| Compound | Space group | Functional | Result |
|---|---|---|---|
| C14H14B2CuN2O8S4 | P-1 | r2SCAN+rVV10 | mean Bader basin volume (S) 25.0 Å³ |
| Rh$_5$PdPt$_6$ | Immm, no. 71 | r2SCAN | mean Bader basin volume (Rh) 13.6 Å³; mean Bader basin volume (Pd) 13.8 Å³; mean Bader basin volume (Pt) 15.8 Å³ |
| ScNi9Zn2 | P4/mmm | r2SCAN | mean Bader basin volume (Sc) 9.2 Å³; mean Bader basin volume (Ni) 12.0 Å³; mean Bader basin volume (Zn) 10.5 Å³ |
| Pd$_5$PtCu$_6$ | C2/m, no. 12 | r2SCAN | mean Bader basin volume (Pd) 15.0 Å³; mean Bader basin volume (Pt) 17.1 Å³; mean Bader basin volume (Cu) 11.5 Å³ |
| V$_{12}$Al$_3$Ge | Pmmm, no. 47 | r2SCAN | mean Bader basin volume (V) 13.1 Å³; mean Bader basin volume (Al) 15.0 Å³; mean Bader basin volume (Ge) 18.8 Å³ |
| half-Heusler MgAgSb | - | r2SCAN+rVV10 | mean Bader basin volume (Mg) 7.0 Å³; mean Bader basin volume (Ag) 25.7 Å³; mean Bader basin volume (Sb) 35.5 Å³ |
| Mg$_2$Rh$_4$InSn | P4/mmm, no. 123 | r2SCAN | mean Bader basin volume (Mg) 5.1 Å³; mean Bader basin volume (Rh) 20.5 Å³; mean Bader basin volume (In) 15.7 Å³; mean Bader basin volume (Sn) 16.3 Å³ |
| K$_3$YSb$_2$Se$_6$ | C2/m, no. 12 | r2SCAN+rVV10 | mean Bader basin volume (K) 21.4 Å³; mean Bader basin volume (Y) 15.5 Å³; mean Bader basin volume (Sb) 22.3 Å³; mean Bader basin volume (Se) 36.8 Å³ |
| TbRuAsO | P4/nmm | r2SCAN | mean Bader basin volume (Tb) 14.9 Å³; mean Bader basin volume (Ru) 17.7 Å³; mean Bader basin volume (As) 20.4 Å³; mean Bader basin volume (O) 12.6 Å³ |
| Ba$_2$Au | P$\bar{3}$m1, no. 164 | r2SCAN+rVV10 | mean Bader basin volume (Ba) 49.1 Å³; mean Bader basin volume (Au) 48.4 Å³ |
| Ir2PtZn8 | Cmmm | r2SCAN | mean Bader basin volume (Ir) 20.2 Å³; mean Bader basin volume (Pt) 21.6 Å³; mean Bader basin volume (Zn) 12.7 Å³ |
| La$_3$PtGa$_3$ | Imm2, no. 44 | r2SCAN | mean Bader basin volume (La) 25.5 Å³; mean Bader basin volume (Pt) 28.4 Å³; mean Bader basin volume (Ga) 25.8 Å³ |